Simulation summary

* PbBi2Te4 (lead bismuth telluride), atomically thin sheet: MACE-MPA-0 (machine-learned potential) (remark: without LO-TO splitting) highest zone-center phonon 164 cm-1